triclinic ordered Zr4Zn0.5Cd1.5O in P1, No. 1 | HSE06 | theoretical band gap: 0.00 eV
monoclinic Ge5As in C2/m, No. 12 | HSE06 | theoretical band gap: 0.00 eV
Mg3Zn2In, film, in (110) orientation,, ≈9-Å-thick layer with the outermost Mg substituted by Ag, indices in the ordered crystal's lattice basis | HSE06 | theoretical band gap: 0.00 eV
rhombohedral ScPt4Al3 (11-20) in R-3m, No. 166, 10.7 Å thick film | PBEsol | theoretical band gap: 0.00 eV
cubic Se in Pm-3m, No. 221 | MS-B86bl | theoretical band gap: 0.00 eV; vs measured: Se (P3121): band gap 1.8 eV (0 K)
tetragonal ordered Hf0.2Zr0.4Ti0.4N (110) in I4mm, No. 107, 6.6 Å thick film | HSE06 | theoretical band gap: 0.00 eV
orthorhombic Sr2GeO4 (010) in Fddd, No. 70, 7.8 Å thick film | HSE06 | theoretical band gap: 3.94 eV
hexagonal Hf3RhAu2Al3 (10-10) in P-62m, No. 189, 5.8 Å thick film | r2SCAN | theoretical band gap: 0.00 eV
AgAsO3 in C2/m, (110) surface, 16.3 Å film | HISS | theoretical band gap: 2.99 eV
La2AgSi, film, in (010) orientation,, ≈9-Å-thick layer with the outermost Ag substituted by Cu, indices in the ordered crystal's lattice basis | HISS+SOC | theoretical band gap: 0.00 eV
V3Au2 in I4/mmm, (110) surface, 4.3 Å film | TM | theoretical band gap: 0.00 eV
ZrTi2C3 in I4/mmm, (110) surface, 4.4 Å film | LDA | theoretical band gap: 0.00 eV